DFT results

We ran HSEsol on the (010) surface of AlGa3N4 (space group Cm) (7.9 Å film) and found that its E_vac − E_VBM is 6.62 eV. We ran SevenNet-l3i5 (machine-learned potential) on TaMoGe2Si2 (space group C2/m) and found that its min. optical phonon freq. at Γ (imag. as negative) is 115.1 cm^-1. When Sr2HfTiO6 (space group I4/m) is calculated with PBEsol (remark: doubtful), the hole effective mass (harmonic mean over directions) is 1.797 m_0. When an antimony-for-arsenic substitution (site 4 of 4) in Ga5BAs6 (space group Pmm2) (1/12 substitution) is calculated with PBEsol, the ΔE_sub is 0.62 eV. We ran PBEsol on a phosphorus-for-carbon substitution (site 1 of 6) in SnSi5C6 (space group P3m1) (1/18 substitution) (remark: doubtful: it includes the strain energy of another functional's geometry) and found that its ΔE_sub is 1.64 eV. When a hafnium-for-scandium substitution in ScNi2 (space group Fd-3m) (1/8 substitution) is calculated with PET-OMat-S (machine-learned potential), the ΔE_sub is 0.05 eV. We ran MACE-MPA-0 (machine-learned potential) on CoNiGeSi (space group Pmn2_1) (remark: without LO-TO splitting) and found that its ω_max(Γ) is 354 cm^-1. When manganese thiophosphate (space group C2/m) is calculated with LDA, the calculated max. energy gap near E_F is 0.763 eV and the calculated ε(lowest unoccupied) − ε(highest occupied) is 0.763 eV. In the lab, MnPS3 (C2/m) shows a band gap of 3.0 eV (monoclinic). When ordered Ta0.5Nb0.5P (space group Pc) is calculated with PET-OMat-S (machine-learned potential) (remark: without LO-TO splitting), the ω_max(Γ) is 395 cm^-1. We ran HSE06 on a (001)-oriented film of Sr2VO4 (~13 Å thick, outermost Sr replaced by Pb) and found that its largest on-site spin moment is 0.797 μB. When ordered Ta0.5Nb0.5 (space group Pm-3m) is calculated with vdW-DF-cx, the DOS within ~0.4 eV of E_F is 1.326 states/eV per atom, the shear modulus (VRH average) is 49.05 GPa, the Young's modulus (Voigt–Reuss–Hill average) is 135.9 GPa, the enthalpy of mixing ΔH_mix with respect to pure Im-3m niobium and Im-3m tantalum is -0.860 meV/atom, the isotropic Poisson ratio (VRH) is 0.386 and the polycrystalline longitudinal sound velocity is 4.534 km/s. We ran PBEsol on a (010)-oriented film of ordered W0.5Mo0.5Si2 (~8 Å thick ({001} of the parent tetragonal lattice), outermost Si replaced by Ge) (remark: doubtful) and found that its DOS within ~0.2 eV of E_F is 0.588 states/eV per atom.